Computed values

Crystal & System & Functional & Remark & Adiabatic electron affinity [eV] & Anion VDE [eV] \\
\hline
gaseous AlH(OH)2 & name: hydridodihydroxoaluminium & PBE0-D3(BJ)//ωB97X-D3(BJ) & not checked against measurements; the ion is at best metastable & 0.07 & 0.92 \\